## 4H-silicon carbide, Be–O defect pair (Be_Si–O_i)
r2SCAN meta-GGA results
remark: Be_Si–O_i can rearrange into a lower defect
acceptor ionization energy (1−/0): 0.85 eV
transition level ε(2−/1−) measured from the VBM: 1.48 eV

## ordered Hf0.5Zr0.5O2 in Pc, monoclinic, Sc–Y defect pair (Sc_Hf–Y_Hf), ordered alloy
HSE06 hybrid DFT results
remark: the host may rearrange around Sc_Hf–Y_Hf(+2); the host may rearrange around Sc_Hf–Y_Hf(+1)
transition level ε(1+/2+) measured from the VBM: 0.43 eV
transition level ε(1+/2+) measured down from the CBM: 5.16 eV

## SrVO2(SeO3)F in Pbca, orthorhombic, F self-interstitial (F_i)
HSE06 hybrid DFT results
transition level ε(0/1+) measured from the VBM: 1.98 eV
donor ionization energy (0/1+): 2.51 eV
acceptor ionization energy (1−/0): 3.28 eV
transition level ε(1−/0) measured down from the CBM: 1.20 eV

## ZnAlAsSe in R3m, rhombohedral, H interstitial (H_i)
HSE06 hybrid DFT results
transition level ε(1−/1+) measured from the VBM: 1.45 eV
transition level ε(1−/1+) measured down from the CBM: 0.96 eV

## Sr3MgPtO6 in R-3c, rhombohedral, Pt vacancy defect (v_Pt)
HSE06 hybrid DFT results
transition level ε(2−/0) measured from the VBM: 1.23 eV
transition level ε(2−/0) measured down from the CBM: 3.26 eV
transition level ε(4−/2−) measured from the VBM: 1.65 eV
transition level ε(4−/2−) measured down from the CBM: 2.84 eV

## YSc3O6 in P21/m, monoclinic, O vacancy defect (v_O), at (0.47, 0.25, 0.1) on a 2e lattice site
r²SCAN with HSE06 band edges results
remark: further charges may be stable
transition level ε(1+/2+) measured from the VBM: 3.30 eV
transition level ε(1+/2+) measured down from the CBM: 0.97 eV
transition level ε(0/1+) measured from the VBM: 3.91 eV
donor ionization energy (0/1+): 0.36 eV

## BaSc2Te4 in Pnma, orthorhombic, Ba on the Sc site (Ba_Sc), Wyckoff site 4c, atomic coordinates 0.06, 0.25, 0.39
DD-RSH-CAM results
acceptor ionization energy (1−/0): 0.02 eV
transition level ε(1−/0) measured down from the CBM: 1.14 eV

## ordered InAs0.875P0.125 in F-43m, cubic, Sn atom occupying an In lattice site (Sn_In), at (0.13, 0.13, 0.13) on a 16e lattice site
HSE06 hybrid DFT results
remark: further charges may be stable
transition level ε(0/1+) measured from the VBM: 0.53 eV
donor ionization energy (0/1+): 0.00 eV

## zinc telluride in P63mc, hexagonal, Te vacancy defect (v_Te), 2b site (1/3, 2/3, 0.84)
DD-RSH-CAM results
remark: further charges may be stable
transition level ε(0/2+) measured from the VBM: 0.92 eV
transition level ε(0/2+) measured down from the CBM: 1.89 eV
transition level ε(2−/0) measured from the VBM: 1.87 eV
transition level ε(2−/0) measured down from the CBM: 0.95 eV

## InAl2As3 in Cc, As on In's site
HSE06 hybrid DFT results
transition level ε(1+/2+) measured from the VBM: 0.54 eV
transition level ε(1+/2+) measured down from the CBM: 1.49 eV
transition level ε(0/1+) measured from the VBM: 0.94 eV
donor ionization energy (0/1+): 1.10 eV
acceptor ionization energy (1−/0): 2.01 eV
transition level ε(1−/0) measured down from the CBM: 0.03 eV

## wurtz-stannite Cu2MgSiS4, N atom occupying a S lattice site (N_S), 2a site at (0, 0.7, 0.34)
r²SCAN with HSE06 band edges results
remark: further charges may be stable
acceptor ionization energy (1−/0): 0.77 eV
transition level ε(1−/0) measured down from the CBM: 2.30 eV

## distorted perovskite strontium hafnium sulfide, Eu atom occupying a Sr lattice site (Eu_Sr)
HSE06 hybrid DFT results
transition level ε(0/1+) measured from the VBM: 0.79 eV
donor ionization energy (0/1+): 1.54 eV